According to r2SCAN+rVV10, ZnNiSc$_2$ [Fm-3m, cubic] has a density of states within about 0.2 eV of the Fermi level of 0.623 states/eV per atom and a mean Fermi velocity of 4.673 10⁵ m/s.
At the r2SCAN meta-GGA level, AgCu [P6/mmm, hexagonal] (on the lattice of CuIn) shows a density of states within about 0.2 eV of the Fermi level of 0.305 states/eV per atom.
At the WC level, In$_2$Cu$_2$Co [P3m1, trigonal] shows a density of states within about 0.2 eV of the Fermi level of 0.732 states/eV per atom, a spin polarisation near the Fermi level of -37.94 % and a largest spin moment on one atom of 0.755 μB.
According to HSE06 hybrid DFT, WNi3Ga2 [P4/mmm] has a density of states within about 0.2 eV of the Fermi level of 0.419 states/eV per atom.